Simulation summary

formula, symmetry, system, functional, remark, result, measured
TaSi4N7, P6_3mc, -, r2SCAN meta-GGA, -, compression modulus 244 GPa, -
Ga2Cu2SeS3 (0 0 1) surface, C2, -, r2SCAN meta-GGA, -, surface energy 0.5 J m-2, -
W9InAs2, P4/mmm, -, "a learned potential, on a structure that the potential relaxed and DFT didn't", -, "volume of the MLFF-optimized structure without DFT optimization 16.77 Å³/atom; formation energy from a machine-learning potential on its own relaxed structure without DFT relaxation 0.042 eV atom⁻¹; MLP-predicted formation energy with respect to competing phases for a structure relaxed by the MLP only, without DFT 116 meV/atom", -
CdPbCaF6, P-3m1, -, r2SCAN+rVV10, -, E_f -3.1 eV atom⁻¹, -
MgNa2SbBr, P-3m1, interstitial hydrogen atom, "the study of a defect (r2SCAN, against HSE06's band edges)", -, "defect formation energy E_f (EF at midgap, most favorable chemical potentials) 0.80 eV", -
GeSi7, R-3m, -, r2SCAN meta-GGA, -, elastic shear modulus 67 GPa; Young's modulus 163 GPa, -
XeF8Te (10-11) surface, R-3, -, r2SCAN+rVV10, -, surface energy 0.1 J m-2, -
SnS2, P-3, -, r2SCAN+rVV10, -, calculated energy gap 1.8 eV, "SnS2 (2H, P-3m1): band gap 2.2 eV (indirect)"
Pd3Se8, P1, -, r2SCAN meta-GGA, -, net magnetic moment μ 0.0 μB per atom, -
K5RbSi12O27, P321, -, r2SCAN+rVV10, -, theoretical density 2.28 g/cm^3; E_coh per atom 5.94 eV atom⁻¹, -
V2W8Mo2O35, P1, -, DD-RSH-CAM with spin-orbit coupling, -, calculated energy gap 3.9 eV, -
PdZr5Ge2, Cmcm, interstitial helium atom, r2SCAN meta-GGA, -, binding energy of an extra helium atom to the host lattice -2.05 eV; change in cell volume induced by one extra helium atom 5.4 Å³; change in the cell's net magnetic moment due to a single helium interstitial 0.00 μB, -
Zr6CuBi6S19Cl5, Pmn2_1, -, r2SCAN+rVV10, -, compression modulus 26 GPa, -
Pt7Y16Ge8, Pm, -, GGA-PBEsol, -, compression modulus 90 GPa, -
Zr2RuPd2Bi2, I4/mmm, -, r2SCAN meta-GGA, the magnetic order is undecided, maximum magnetic moment on an individual atom 0.26 μB; magnetic polarization J 0.01 T; absolute spin polarisation at the Fermi level 18 %; energy by which FM order is favored over the best competing order 0.0 meV per magnetic atom, -
Mg5K3Cs3F16, I4mm, -, r2SCAN+rVV10, -, elongation of the equilibrium crystal shape 1, -
beta-NbO5P, Pnma, -, HSE06 hybrid DFT, -, calculated energy gap 4.1 eV, -
Be3LiNaO4, I4_1/a, -, r2SCAN meta-GGA, -, elastic shear modulus 95 GPa; Young's modulus 234 GPa, -
Cr6FeMn5N12, Cm, -, HSE06 hybrid DFT, -, calculated energy gap 0.0 eV, -
Th3Ga3CsTe3, C2/m, -, r2SCAN+rVV10, -, mean atomic volume 33 Å³/atom, -
SrErPt4, F-43m, -, r2SCAN meta-GGA, -, E_f -1.0 eV atom⁻¹, -
CdCs2Te2, Ibam, -, HSE06 hybrid DFT, -, calculated energy gap 2.8 eV, -
CaSb2Br2, P-3m1, -, vdW-DF3-opt2, -, E_f -1.2 eV atom⁻¹, -
Hf6Ga3Ge7Te2, I-4m2, -, r2SCAN+rVV10, -, average surface energy of the equilibrium crystal shape 0.72 J m-2; percentage of total facet area from the dominant form in the equilibrium morphology 69 %; Wulff shape flatness 4.5; elongation of the equilibrium crystal shape 1; equilibrium morphology sphericity 0.65; 5 nm particle formation energy -0.450 eV atom⁻¹, -
Ca2Sr2Ba2H7Cl4F, Pmm2, -, r2SCAN meta-GGA, -, E_f -1.7 eV atom⁻¹, -
TaHfCN (10-11) surface, P6_3mc, -, r2SCAN meta-GGA, -, surface energy 2.6 J m-2, -
orthorhombic BaI2, Pnma, -, "derived from HSE06, and from the study of self-trapping (r2SCAN, with the carrier's self-interaction removed), with any spin-orbit correction", -, calculated Eg (incl. any SOC shift) − STH level depth 2.17 eV, -
Hf18Te17, P4mm, -, r2SCAN+D3, -, mean atomic volume 25 Å³/atom, -
Ca2CoTaO6, P21/c, -, r2SCAN meta-GGA, -, mean atomic volume 11 Å³/atom, -
Mo2W2C3O2, R-3m, -, r2SCAN meta-GGA, -, mean atomic volume 11 Å³/atom, -
RbCs2TeF, Imma, -, r2SCAN meta-GGA, -, theoretical density 4.36 g/cm^3; energy above the convex hull of competing phases 7 meV/atom; E_coh per atom 2.96 eV atom⁻¹, -
AlCu2BS4, I-4, -, r2SCAN meta-GGA, -, net magnetic moment μ 0.0 μB per atom, -